silver copper scandium selenide (AgCuScSe$_{3}$) (#63) was studied in r2SCAN+rVV10, where its volume equals 20.3 Å³/atom.